{"formula": "Zn₄AuPtLa₂", "sg": "Amm2, no. 38", "case": "V_{Au}⁰, calculated in a cell of 32 atoms", "xc": "HSE06", "density of states within about 0.4 eV of the Fermi level [states/eV per atom]": 0.468}
{"formula": "ZnCuTi₆", "sg": "P4/mmm, no. 123", "case": "Ag_{Cu}, substitution level 1/4", "xc": "r²SCAN", "lattice constant a [Å]": 3.988, "lattice constant c [Å]": 8.019, "mean distance from the doped site to its 12 nearest neighbours [Å]": 2.879, "change in volume per atom [%]": 1.166}
{"formula": "Hf3Zn2", "sg": "P4/mmm", "case": "(101) surface, 6.3 Å film", "xc": "r²SCAN", "mean distance to the nearest neighbour [Å]": 2.812, "distance between the film's outermost nuclei [Å]": 6.535, "shortest distance between two atoms [Å]": 2.759}
{"formula": "SnCu₂Sc₂", "sg": "P4/mbm, no. 127", "case": "(1 0 0) slab, 3.5 Å thick layer", "xc": "N12", "density of states within about 0.2 eV of the Fermi level [states/eV per atom]": 1.035}